Simulation summary

With r²SCAN, we obtain for Ti2CO (I41/amd) a net magnetic moment of 0.00 μB per atom.